PtSe2 (platinum diselenide), Al substituting for Pt in a sheet, 1/12 substitution; vdW-DF3-opt1 (remark: doubtful: it includes the strain energy of another functional's geometry); ΔE_sub -0.63 eV
Sr4PdZn3 (space group Pmm2), Au substituting for Zn (site 3 of 3), 1 in 12; HSE (remark: doubtful: it includes the strain energy of another functional's geometry); ΔE_sub -1.16 eV
zinc silicate phase II, Be substituting for Zn, 1/8 substitution; r2SCAN+D3(BJ); ΔE_sub -2.14 eV
ZrSnS2Te2, Br substituting for S (next to 2 Sn and 1 Zr) in a sheet, 1/12 substitution; GGA-PBEsol; ΔE_sub -0.52 eV
gallium aluminum oxide GaAlO3 (space group Cm), N substituting for O (site 1 of 9), 1/27 substitution; GGA-PBEsol; ΔE_sub 4.66 eV
LaInPo2 (space group Amm2), Pb substituting for In, 1 in 6; r²SCAN; ΔE_sub 0.65 eV
InAl4P2As3 (space group I-4m2), Zn substituting for In, 1/5 substitution; r2SCAN+rVV10; ΔE_sub 0.72 eV
strontium hafnium sulfide Sr2Hf3S8 (space group C2/m), O substituting for S (site 2 of 3), 1/16 substitution; OFR2 (remark: doubtful: it includes the strain energy of another functional's geometry); ΔE_sub -2.31 eV
WO2 (tungsten dioxide) (space group Fm-3m), Sc substituting for W, 1/8 substitution; LDA (remark: doubtful: it includes the strain energy of another functional's geometry); ΔE_sub -6.57 eV
tantalum boride Ta3B4 (space group Immm), Y substituting for Ta (7-fold site), 1/15 substitution; MACE-MPA-0 (machine-learned potential); ΔE_sub 1.79 eV
In7Sn3 (space group P63mc), Cd substituting for In (6-fold site), 1 in 28; r²SCAN; ΔE_sub 0.23 eV
In2Ga4As3Sb3 (space group P31m), Sn substituting for As, 1/9 substitution; r2SCAN+SOC (remark: doubtful: it includes the strain energy of another functional's geometry); ΔE_sub 1.33 eV
Ca-Pt-Ag compound CaPt4Ag (space group F-43m), In substituting for Ag, 1/8 substitution; MACE-MPA-0 (machine-learned potential); ΔE_sub -0.89 eV
Nb-Ru-Al compound NbRu2Al (space group Fm-3m), Mn substituting for Al, 1/8 substitution; r2SCAN+rVV10; ΔE_sub 1.77 eV
Sc8Si3Te4Se (space group R-3m), W substituting for Sc (next to 3 Si and 3 Te), 1/16 substitution; HSE; ΔE_sub 3.87 eV
gold gallium telluride AuGa5Te8 (space group C2), I substituting for Te (site 2 of 4), 1/16 substitution; N12 (remark: doubtful); ΔE_sub 0.37 eV
scandium silver gallium sulfide ScAg2GaS4 (space group I-4), Pb substituting for Ga, 1/5 substitution; LDA (remark: doubtful: it includes the strain energy of another functional's geometry); ΔE_sub 1.80 eV
ZrCo3B2 (space group R-3m), W substituting for Zr (site 1 of 2), 1 in 6; r²SCAN; ΔE_sub 1.34 eV
YScIn6 (space group P4/mmm), Cd substituting for In (next to 8 In and 4 Y), 1 in 24; GGA-PBEsol; ΔE_sub 0.10 eV
Sb6Se4Te5 (space group C2/m), Cl substituting for Se (3-fold site), 1 in 12; rVV10; ΔE_sub -0.59 eV
Al3P2Sb (space group P3m1), Si substituting for P (site 1 of 2), 1/18 substitution; GGA-PBEsol (remark: doubtful); ΔE_sub 1.38 eV
lanthanum nickel phosphide La2Ni3P4 (space group P-4m2), Co substituting for Ni (site 3 of 3), 1/12 substitution; r²SCAN; ΔE_sub 0.65 eV
Heusler Co2MnGa (space group Fm-3m), Ti substituting for Ga, 1/8 substitution; GGA-PBEsol; ΔE_sub -0.15 eV
magnesium cadmium mercury telluride MgCd3Hg2Te6 (space group P3m1), Ag substituting for Cd (site 1 of 3), 1/9 substitution; LDA (remark: doubtful: it includes the strain energy of another functional's geometry); ΔE_sub 1.12 eV
TaSn2SSe5 (space group P3m1), Ga substituting for Sn (next to 6 Se), 1/8 substitution; optB88-vdW (remark: doubtful: it includes the strain energy of another functional's geometry); ΔE_sub -0.13 eV
chalcopyrite CdGeAs2 (space group I-42d), Au substituting for Ge, 1 in 8; GGA-PBEsol; ΔE_sub 1.39 eV
Ga7AlP6As2 (space group Cmm2), Te substituting for As, 1/4 substitution; LDA (remark: doubtful: it includes the strain energy of another functional's geometry); ΔE_sub 1.29 eV
Ag-Al compound AgAl5 (space group P4/mmm), Sn substituting for Al (site 1 of 3), 1/20 substitution; r2SCAN+SOC; ΔE_sub 0.96 eV
manganese palladium telluride MnPdTe (space group R3m), Fe substituting for Mn, 1/8 substitution; r²SCAN (remark: doubtful: it includes the strain energy of another functional's geometry); ΔE_sub 1.45 eV
YPtCuGa2 (space group P4/nmm), Zr substituting for Y, 1 in 6; GGA-PBEsol (remark: doubtful: it relaxed to a cell whose proportions differ from the given one's by over 8%); ΔE_sub 1.09 eV
rock-salt NbC (space group Fm-3m), N substituting for C, 1 in 27; HSE (remark: doubtful); ΔE_sub -1.05 eV
ordered Ge0.125Si0.875 (space group Pmn21), P substituting for Ge, 1/4 substitution; LAK (remark: doubtful: it includes the strain energy of another functional's geometry); ΔE_sub 0.48 eV